DFT results

Formula; Symmetry; Case; Functional; Lowest optical phonon at the zone centre (negative if imaginary) [cm⁻¹]
tetragonal SrC2; I4/mmm; -1.5% uniaxial strain along [110]; PBEsol+D4; 194.3
InBAsSb; No. 160; -; PBE; 51.30